Computed values

compound, symmetry, system, method, remark, substitution energy [eV]
orthorhombic Cu2FeSnS4, Fmm2, "Bi_Sn, substitution level 1/4", SevenNet-0 (machine-learned potential), -, 0.6
orthorhombic Te6O11Br2, Cmcm, "Al_Te (3-fold site), substitution level 1/12", r2SCAN+rVV10, doubtful: it includes the strain energy of another functional's geometry, -2.5
B2 ScAl, Pm-3m, "Ta substituting for Sc, 1 in 16", DFT (r2SCAN), -, 1.5
trigonal InGa2PAs2, P3m1, "Cd_Ga (next to 1 As and 3 P), substitution level 1/8", DFT (PBE), -, 0.8
monoclinic MoAlB, C2/c, "Zn_Al, substitution level 1/10", DFT (PBEsol), -, 0.4
monoclinic BeZn4SeTe4, Cm, "Ga_Zn (site 4 of 4), substitution level 1/12", MACE-MPA-0 (machine-learned potential), -, 0.7
rhombohedral Ni4AuCuSn2, R-3m, "Al_Ni (next to 3 Au, 1 Cu, 6 Ni and 4 Sn), substitution level 1/16", DFT (r2SCAN), doubtful: it includes the strain energy of another functional's geometry, 0.2
rhombohedral InGa2AlO6, R3, "Ge_Al, substitution level 1/4", DFT-LDA, doubtful: it includes the strain energy of another functional's geometry, 5.0
hexagonal WC, P-6m2, "Cl substituting for C, 1 in 18", PET-OMat-S (machine-learned potential), -, 4.0
cubic Ti6IrAu, Pm-3, "Cd_Au, substitution level 1/4", DFT-LDA, doubtful: it includes the strain energy of another functional's geometry, 1.6
triclinic CrTi2ZrN4, P1, "Ru_Ti (site 2 of 2), substitution level 1/8", DFT (PBEsol), -, 4.6
TaNb3N4, P-6m2, "Sn substituting for Nb (site 2 of 2), 1 in 12", DFT (PBE), -, 5.2
orthorhombic Sc2InAlN4, Pmm2, "Ga_Al, substitution level 1/4", DFT (r2SCAN), -, 2.0
monoclinic Ge2Si, Pm, "B_Si (site 2 of 4), substitution level 1/8", r2SCAN+rVV10, doubtful: it includes the strain energy of another functional's geometry, 0.8
monoclinic MgCdZnO3, Cm, "Al_Zn, substitution level 1/6", DFT-LDA, doubtful: it includes the strain energy of another functional's geometry, -3.7
Ga3Te4, I41/amd, "Sn substituting for Ga (6-fold site), 1 in 12", DFT-LDA, doubtful: it includes the strain energy of another functional's geometry, 0.1